AgGe2As3(010) in Cc, #9, 18.3 Å film
functional: r²SCAN-L
remark: doubtful: it includes the strain energy of another functional's geometry
surface energy σ: 0.55 J m-2

Mg3V2O8(0001) in R-3m, #166, 4.6 Å film
functional: SevenNet-0 (machine-learned potential)
surface energy σ: 1.51 J m-2

Ti5CrRh4(110) in P4/mmm, #123, 8.4 Å film
functional: PET-OMat-S (machine-learned potential)
surface energy σ: 1.86 J m-2

MnPd10 in C2/m, (100) surface, 13.4 Å film
functional: HSE06
remark: doubtful: it includes the strain energy of another functional's geometry
surface energy σ: 1.56 J m-2

MnAl2(010) in Fddd, #70, 3.9 Å film
functional: HSE06
remark: doubtful: it includes the strain energy of another functional's geometry
surface energy σ: 1.42 J m-2

Cs2PuO2Cl4(001) in C2/m, #12, 5.9 Å film
functional: vdW-DF2
remark: doubtful: it includes the strain energy of another functional's geometry
surface energy σ: 0.14 J m-2

Au in R-3m, (0001) surface, 21.4 Å film
functional: r²SCAN
surface energy σ: 0.87 J m-2
lab value: Au (Fm-3m): mean surface energy = 1.41 J/m² (at melting point, in vacuum, zero creep)

RuCu in P-6m2, (11-20) surface, 6.5 Å film
functional: PBEsol
surface energy σ: 2.36 J m-2

MgHfN2(10-10) in R-3m, #166, 5.5 Å film
functional: PBEsol
surface energy σ: 3.43 J m-2

Hf6CuTe2(10-10) in P-62m, #189, 6.5 Å film
functional: PBEsol
surface energy σ: 1.44 J m-2

Y3Cu4Si2(110) in C2/m, #12, 7.6 Å film
functional: LDA
surface energy σ: 1.82 J m-2

Ta4In(001) in I4/m, #87, 6.9 Å film
functional: PET-MAD-S 1.6 (machine-learned potential)
surface energy σ: 2.54 J m-2

Y3Cu2Zn4(001) in C2/m, #12, 7.6 Å film
functional: HSE12s
remark: doubtful: it includes the strain energy of another functional's geometry
surface energy σ: 1.10 J m-2

Sc3Se2S in Immm, (100) surface, 9.4 Å film
functional: SevenNet-0 (machine-learned potential)
surface energy σ: 0.80 J m-2

NbPtGe in P-6m2, (11-20) surface, 8.6 Å film
functional: MS-PBEl
remark: doubtful: it includes the strain energy of another functional's geometry
surface energy σ: 1.64 J m-2

Nb2WMo6(001) in C2/m, #12, 9.8 Å film
functional: PET-OMAD-S (machine-learned potential)
surface energy σ: 3.10 J m-2

Hf5TaC6(010) in C2/m, #12, 4.9 Å film
functional: HSEsol
remark: doubtful: it includes the strain energy of another functional's geometry
surface energy σ: 4.17 J m-2

CsBiSTe in R3m, (11-20) surface, 10.9 Å film
functional: PET-OMat-S (machine-learned potential)
surface energy σ: 0.22 J m-2

Pd3Se4(001) in C2/m, #12, 11.1 Å film
functional: PET-OMAD-S (machine-learned potential)
surface energy σ: 1.08 J m-2

YFe2GeP in I4mm, (100) surface, 3.9 Å film
functional: LDA
surface energy σ: 2.24 J m-2

Ag5SnSe6(010) in C2/m, #12, 5.8 Å film
functional: LDA
remark: doubtful: it includes the strain energy of another functional's geometry
surface energy σ: 0.64 J m-2

CaSn2Te3(11-20) in P-3m1, #164, 11.1 Å film
functional: PBEsol
surface energy σ: 0.49 J m-2

NaGaSi(11-20) in P63/mmc, #194, 4.1 Å film
functional: r²SCAN+D3(BJ)
surface energy σ: 1.00 J m-2

TaIrO4 in C2/m, (100) surface, 11.9 Å film
functional: OFR2
remark: doubtful: it includes the strain energy of another functional's geometry
surface energy σ: 1.57 J m-2